Simulation summary

[r2SCAN molecular dynamics] Sb₂Te₃, tellurium recoil atom, Bi2Te3-type, 3 Sb nearest neighbours, 140 atoms, 0 K, lattice fixed at r2SCAN+rVV10, PKA launched about 3° off [0001], 53° away from a bonded neighbour, passing 2.3 Å from the Te atom lying 3.8 Å ahead, one run with an 11.9 eV PKA: PKA displacement magnitude Δr(t = 884.1 fs) = 0.74 Å, PKA displacement magnitude Δr(t = 1319.1 fs) = 0.30 Å
[r2SCAN molecular dynamics] Si2N2O, recoiling O atom, sinoite structure, axes c < b < a, bonded to 2 Si, 200-atom cell at 0 K, kicked about 3° off [001], 79° from pointing at a bonded neighbour, on a line that passes 0.2 Å from the O atom 4.8 Å ahead, one trajectory after a recoil of 17.2 eV (remark: may be off, as a trajectory didn't conserve energy well): PKA displacement magnitude Δr(t = 314.87 fs) = 4.72 Å